Computed values

a-SiO2 slab with 4.1 surface OH per nm², reaction C4H7O2* + H2O → nPrCOOH + OH* at a full inhibitor layer of butanoic acid (bound by nPrCOOH + OH* → C4H7O2* + H2O; 3.4 per nm²), 1.45 nm² slab cell, gas phase at 10 Pa | transition-state theory on optB88-vdW//r2SCAN+rVV10 (remark: r2SCAN+rVV10 missed its lab check on layers' densities and losses; a higher saddle may lie on the way; one patch of a glass that a learned potential made; the slab has a lower form) | Arrhenius activation energy of the reaction from the adsorbed state at 250 °C: 0.87 eV | log10 of the surface reaction rate constant relative to the adsorbed state, k in s⁻¹, T = 250 °C: 3.7 | log10 of the back-reaction rate constant in s⁻¹ at 250 °C: 1.9 | log10 of the reaction probability at 250 °C: -8.6
clean TiN(100), reaction Mo(cht)(CO)3 → C10H7MoO3* + H* (by C-H scission, on the surface's metal atoms; Mo(cht)(CO)3 = tricarbonyl(cycloheptatriene)molybdenum) at a full inhibitor layer of aniline (bound by aniline → C6H6N* + ½ H2; 4.5 per nm²), 1.78 nm² slab cell, gas phase at 10 Pa | transition-state theory on optB88-vdW//r2SCAN+rVV10 (remark: not checked against measurements; from a constrained structure, not a true saddle; other bonds change too; with estimated vibrations) | Arrhenius activation energy of the reaction from the adsorbed state at 250 °C: 4.58 eV | log10 of the surface reaction rate constant relative to the adsorbed state, k in s⁻¹, T = 250 °C: -33.3 | log10 of the reaction probability at 250 °C: -46.2